formula, symmetry, case, theory, remark, result
InAlO3, P63/mmc, -, PBEsol, -, density 5.767 g/cm³; mean distance to the nearest neighbour 1.940 Å; lattice constant a 3.256 Å; lattice constant c 11.91 Å; mean distance from Al to its 5 nearest neighbours 1.881 Å
PtSSe, -, "2D sheet, two layers, turned 180°, Se over Se", HSE06, -, calculated band gap 1.30 eV
ScVSi2, Pmn21, -, PBE, -, volume 15.5 Å³/atom
PbSnTeSe, P4/mmm, -, r2SCAN, -, density 7.107 g/cm³; mean distance to the nearest neighbour 3.139 Å; lattice constant a 4.439 Å; lattice constant c 6.314 Å; mean distance from Te to its 6 nearest neighbours 3.145 Å
CaMg2Sb2, "P-3m1, #164", -, GW (G0W0@PBE), -, calculated band gap 1.54 eV
SnGeSeS, "Pm, #6", 3 + 3 superlattice, WC, "doubtful: differences from other cells or methods may come from unequal k-meshes, smearings or other settings", calculated band gap 0.21 eV
KLaRu2O6, "P4/mmm, #123", -, HSE06, doubtful, largest spin moment on one atom 1.399 μB
HfTiSi2, "Pmc2_1, #26", 1 + 1 superlattice, rev-vdW-DF2, -, calculated band gap 0.00 eV